According to vdW-DF2, Li2ZnSiS4 (#121) has a ΘD (elastic) of 382.6 K. According to HSE06 hybrid DFT, Ta4V2C3 (#156) has an electronic density of states near the Fermi level (within about 0.2 eV) of 0.268 states/eV per atom. At the MACE-MPA-0+D3(BJ) (machine-learned potential) level, Ga4S4TeSe (#44) (remark: without LO-TO splitting) shows a highest optical phonon frequency at Γ of 374 cm^-1. At the r2SCAN meta-GGA level, ZrGa2Al3 (#115) shows a volume per atom of 18.0 Å3/atom. At the DFT (PBEsol) level, BaSrTe2O6 (#148) shows a ΘD (elastic) of 264.8 K. At the r2SCAN meta-GGA level, AlPS2Se2 (#1) shows an average electronic part of the relative permittivity of 5.277 and a direction-averaged n(0) of 2.297. According to r2SCAN meta-GGA, TiMo5Al2C4 (P3m1) (on the lattice of TiNb5Al2C4) has a mean NN distance of 2.264 Å and an avg. 1NN shell distance (Mo site) of 2.186 Å. According to r2SCAN meta-GGA, Pb2SnSSe2 (#164) has a formation energy of -0.59 eV per atom.